The (111) face of manganese metal (Pm-3n) (thickness t = 5.4 Å) was studied in DFT-PBEsol (remark: doubtful), where its mean nearest-neighbor separation equals 2.310 Å, its film thickness (nucleus to nucleus) equals 5.169 Å and its minimum interatomic distance equals 2.275 Å.
Within DFT (r2SCAN), the (100) face of NiHfSi2 (P4/nmm) (thickness t = 7.3 Å) is found to have a mean nearest-neighbor separation of 2.407 Å, a film thickness (nucleus to nucleus) of 5.799 Å and a minimum interatomic distance of 2.189 Å.
Within hybrid DFT (HSE06), the (11-20) face of potassium lanthanum sulfide (R-3m) (thickness t = 8.5 Å) is found to have a mean nearest-neighbor separation of 2.858 Å, a film thickness (nucleus to nucleus) of 6.374 Å and a minimum interatomic distance of 2.723 Å.
The (10-10) face of PtMo2C (P-3m1) (thickness t = 10.0 Å) was studied in DFT (r2SCAN), where its mean nearest-neighbor separation equals 2.245 Å, its film thickness (nucleus to nucleus) equals 8.841 Å and its minimum interatomic distance equals 2.052 Å.
Within DFT-PBEsol, the (010) face of TiInF5 (Imm2) (thickness t = 4.5 Å) is found to have a mean nearest-neighbor separation of 1.937 Å, a film thickness (nucleus to nucleus) of 3.558 Å and a minimum interatomic distance of 1.791 Å.
The (11-20) face of Ga2Zn2Pt2Mg (R-3m) (thickness t = 10.8 Å) was studied in DFT (r2SCAN), where its mean nearest-neighbor separation equals 2.540 Å, its film thickness (nucleus to nucleus) equals 9.012 Å and its minimum interatomic distance equals 2.431 Å.
The (110) face of Ru3NbTa2 (P4/mmm) (thickness t = 4.3 Å) was studied in DFT (r2SCAN), where its mean nearest-neighbor separation equals 2.586 Å, its film thickness (nucleus to nucleus) equals 2.178 Å and its minimum interatomic distance equals 2.552 Å.
The (010) face of Cd3SeTe2 (Cc) (thickness t = 20.2 Å) was studied in hybrid DFT (HSE06), where its mean nearest-neighbor separation equals 2.703 Å, its film thickness (nucleus to nucleus) equals 18.64 Å and its minimum interatomic distance equals 2.595 Å.
Within DFT (r2SCAN), the (101) face of Rh2KP2 (I4/mmm) (thickness t = 3.7 Å) is found to have a mean nearest-neighbor separation of 2.455 Å, a film thickness (nucleus to nucleus) of 2.444 Å and a minimum interatomic distance of 2.210 Å.
Within hybrid DFT (HSE06), the (100) surface of SrTe2 (I4/mcm) (10.4 Å film) is found to have a mean nearest-neighbor separation of 2.976 Å, a film thickness (nucleus to nucleus) of 9.191 Å and a minimum interatomic distance of 2.762 Å.
The (100) face of AlIr2ZrCa (I-4m2) (thickness t = 8.4 Å) was studied in DFT (r2SCAN), where its mean nearest-neighbor separation equals 2.625 Å, its film thickness (nucleus to nucleus) equals 6.532 Å and its minimum interatomic distance equals 2.459 Å.
The (11-20) face of Y4C2Te (R-3m) (thickness t = 9.2 Å) was studied in DFT (r2SCAN), where its mean nearest-neighbor separation equals 2.463 Å, its film thickness (nucleus to nucleus) equals 8.683 Å and its minimum interatomic distance equals 2.272 Å.
Within DFT (r2SCAN), the (100) face of Pt5Rh (Cmmm) (thickness t = 9.7 Å) is found to have a mean nearest-neighbor separation of 2.721 Å, a film thickness (nucleus to nucleus) of 7.713 Å and a minimum interatomic distance of 2.694 Å.
Within DFT (r2SCAN), the (010) face of AuCaSr2 (Pnma) (thickness t = 10.3 Å) is found to have a mean nearest-neighbor separation of 3.106 Å, a film thickness (nucleus to nucleus) of 8.773 Å and a minimum interatomic distance of 3.027 Å.
A sheet of As5P (Aem2) (2 layers) was studied in rev-vdW-DF2, where its mean nearest-neighbor separation equals 2.446 Å, its height difference Δz between the highest and lowest atoms equals 7.995 Å and its mean layer spacing equals 5.438 Å.
The (100) face of NiRuLaAs2 (P4/nmm) (thickness t = 6.4 Å) was studied in DFT (r2SCAN), where its mean nearest-neighbor separation equals 2.517 Å, its film thickness (nucleus to nucleus) equals 4.721 Å and its minimum interatomic distance equals 2.270 Å.
Within DFT-PBEsol, a (110)-cut slab of InCuAuY (~10 Å thick, outermost Au replaced by Ag) is found to have a mean nearest-neighbor separation of 2.788 Å, a height difference Δz between the highest and lowest atoms of 8.218 Å and a nearest-neighbour separation between a substitutional atom and the host film of 2.738 Å.
Within DFT (r2SCAN), the (10-10) face of Sn3Mg6Sr2 (P-62m) (thickness t = 22.4 Å) is found to have a mean nearest-neighbor separation of 2.990 Å, a film thickness (nucleus to nucleus) of 20.67 Å and a minimum interatomic distance of 2.822 Å.
Within DFT-PBEsol, the (100) face of CuGdO3 (Pnma) (thickness t = 12.5 Å) is found to have a mean nearest-neighbor separation of 1.929 Å, a film thickness (nucleus to nucleus) of 11.07 Å and a minimum interatomic distance of 1.814 Å.
Within DFT (r2SCAN), the (010) face of GaNiY (Pnma) (thickness t = 8.5 Å) is found to have a mean nearest-neighbor separation of 2.534 Å, a film thickness (nucleus to nucleus) of 6.617 Å and a minimum interatomic distance of 2.399 Å.
The (11-20) face of CeNaSe2 (R-3m) (thickness t = 12.7 Å) was studied in DFT-PBEsol, where its mean nearest-neighbor separation equals 2.877 Å, its film thickness (nucleus to nucleus) equals 10.60 Å and its minimum interatomic distance equals 2.813 Å.
Within DFT-PBEsol, a (110)-cut slab of AuPt2Hf (~12 Å thick, outermost Au replaced by Cu) is found to have a mean nearest-neighbor separation of 2.703 Å, a height difference Δz between the highest and lowest atoms of 9.605 Å and a nearest-neighbour separation between a substitutional atom and the host film of 2.651 Å.
Within hybrid DFT (HSE06), the (11-20) surface of CsZnInCl6 (P312) (9.7 Å film) is found to have a mean nearest-neighbor separation of 2.479 Å, a film thickness (nucleus to nucleus) of 10.00 Å and a minimum interatomic distance of 2.172 Å.
Within DFT-PBEsol, the (10-10) face of ordered Zr0.5Ti0.5Mn2 (P-3m1) (thickness t = 8.3 Å) (remark: doubtful: the cells may be in different spin or electronic states, so their differences needn't come from the stated change) is found to have a mean nearest-neighbor separation of 2.388 Å and a minimum interatomic distance of 2.114 Å.